The reaction Al-O-H* + GaMe3 → Al-O-GaMe2* + CH4 (next cycle's ligand exchange; following O-H* + AlMe3 → O-AlMe2* + CH4 and then O-AlMe2* + H2O → O-AlMe(OH)* + CH4 and then O-AlMe(OH)* + H2O → O-Al(OH)2* + CH4; the grafted Al is bonded to one O and one OH of the surface) on α-cristobalite SiO₂(101) with a single-silanol surface concentration of 4.9 × 10¹⁴ cm⁻² (lateral cell size 1.63 nm²) was studied in RPBE//r2SCAN+rVV10 (remark: not checked against measurements; the reference surface relaxed to a lower form; the starting fragment isn't quite the equation's), where its pre-reaction adsorption energy (negative = energetically favorable) equals -0.21 eV, its reaction energy from separated reactants to separated products equals -1.58 eV, its net energy change for adsorption plus surface reaction, starting from separated reactants and excluding product desorption equals -1.45 eV and its gaseous product desorption energy equals -0.13 eV. Within RPBE//r2SCAN+rVV10, the reaction SiH3(NiPr2) → SiH3* + NiPr2* (dissociative adsorption) on bare Ge(100) surface with buckled (asymmetric) dimers ordered p(2×2) (lateral cell area of 1.28 nm²) (remark: not checked against measurements) is found to have a ΔE_ads before reaction (negative if bound) of 0.23 eV, a reaction energy from separated reactants to product of 0.40 eV and a product energy referenced to the separated reactants, at the energetically preferred site found of 0.08 eV. Within rev-vdW-DF2//r2SCAN+rVV10, the etch step (*N)3Si(NH2) + HF(g) → (*N)2SiF(NH2) + *NH (HF breaking the Si-N back bond, with a neighbouring group of the surface as the proton's relay) on amorphous Si₃N₄ surface terminated with 4.3 NH₂ and 4.3 NH per nm² (reaction site: Si, initial bonds to N: 1.72, 1.75, 1.77 and 1.77 Å, bond broken: 1.77 Å, cell area: 1.16 nm²) (remark: not checked against measurements; one patch of a glass that a learned potential made; one site of one small amorphous model; the surface is metastable, as it has a lower form) is found to have an energy of adsorption before reaction (negative = favourable) of -0.97 eV and a net energy change from non-interacting reactants to product at the preferred site among those tested of -1.09 eV. Within HSE06-D3(BJ)//r2SCAN+rVV10, the reaction Ge2H6(g) → GeH3* + GeH3* (dissociative adsorption; the two halves go to facing atoms of two dimer rows) at whichever two nearby dimer atoms give the lowest path (bare Si and bare Si) on clean silicon (001) 2×1 surface under an equibiaxial in-plane strain of +1.5% (lateral cell area of 2.44 nm²) (remark: not checked against measurements) is found to have a ΔE_ads before reaction (negative if bound) of -0.90 eV. The reaction O-H* + TiI4 → O-TiI3* + HI (first ligand exchange) on hydroxylated monoclinic HfO₂(1̄11), with 2.3 terminal OH and 2.3 bridging OH per nm² (lateral cell size 1.31 nm²) was studied in RPBE//r2SCAN+rVV10 (remark: not checked against measurements), where its pre-reaction adsorption energy (negative = energetically favorable) equals 0.06 eV, its reaction energy from separated reactants to separated products equals 0.27 eV, its reaction energy ΔE at the best site sampled, with reactants and products at infinite separation equals -0.05 eV, its net energy change for adsorption plus surface reaction, starting from separated reactants and excluding product desorption equals 0.28 eV and its gaseous product desorption energy equals -0.01 eV. The etch step H2O2(g) → H2O (near the surface, with no covalent bond to it) + O (on a further Ge and its neighbour Ge), with the surface's Ge-Ge and Ge-Ge parted (the first reaction of H2O2 near the Ge-Ge back bond of (*Ge)(*Si)(*SiH)GeH) on (100) surface of Si₀.₅Ge₀.₅ in the 2×1 reconstruction with one H at each end of every dimer (near the site: one Ge that starts bonded to Si at 2.38, Ge at 2.44, Ge at 2.44 and Ge at 2.46 Å, 1.22 nm² cell) was studied in r2SCAN+rVV10 (remark: not checked against measurements; one random arrangement of the alloy), where its energy of adsorption before reaction (negative = favourable) equals -0.30 eV and its product energy relative to the separated reactants equals -1.50 eV. The etch step HF(g) → F (on 3 Ni) + H (on 3 Ni) (HF breaking its H-F bond) on bare Ni(111) (0.83 nm² cell) was studied in rev-vdW-DF2//r2SCAN+rVV10 (remark: not checked against measurements), where its adsorption energy of the reactant in the initial state, negative when bound equals -0.12 eV and its reaction energy relative to the separated reactants equals -0.64 eV. The reaction O-GaMe2* + H2O → O-GaMe(OH)* + CH4 (co-reactant's ligand exchange; following O-H* + GaMe3 → O-GaMe2* + CH4; the grafted Ga is bonded to one O and one OH of the surface) on α-Al₂O₃(0001) bearing 15.3 bridging OH per nm² (hydroxylated) (lateral cell size 1.37 nm²) was studied in r2SCAN+rVV10 (remark: not checked against measurements; includes a rearrangement of the surface), where its pre-reaction adsorption energy (negative = energetically favorable) equals -0.78 eV. The reaction O-H* + Ti(NMe2)4 → O-Ti(NMe2)3* + HNMe2 (first ligand exchange) on AlN(101̄0) with OH on every surface Al and H on every surface N, one per atom (lateral cell area of 0.93 nm²) was studied in RPBE//r2SCAN+rVV10 (remark: not checked against measurements), where its ΔE_ads before reaction (negative if bound) equals 1.20 eV. The reaction OH* + H2O2 → OOH* + H2O (surface group's replacement) on hydroxylated anatase TiO₂(001) surface with a terminal OH density of 4.7 nm⁻² (lateral cell area of 1.28 nm²) was studied in rev-vdW-DF2//r2SCAN+rVV10 (remark: not checked against measurements), where its ΔE_ads before reaction (negative if bound) equals -0.81 eV, its reaction energy from separated reactants to separated products equals 0.00 eV, its overall reaction energy at the best site found, separated reactants to separated products equals -0.28 eV, its E_rxn with the gaseous product still adsorbed, relative to the separated reactants equals -0.52 eV and its product desorption energy equals 0.52 eV. The reaction O-H* + SnMe4 → O-SnMe3* + CH4 (first ligand exchange) on hydroxylated rutile SnO₂(110) with 4.7 terminal OH and 4.7 bridging OH per nm² (lateral cell area of 1.29 nm²) was studied in ωB97M-V//r2SCAN+rVV10 (remark: not checked against measurements; sensitive to the slab's thickness), where its ΔE_ads before reaction (negative if bound) equals -0.49 eV, its reaction energy from separated reactants to separated products equals -1.15 eV, its E_rxn with the gaseous product still adsorbed, relative to the separated reactants equals -1.35 eV and its product desorption energy equals 0.20 eV.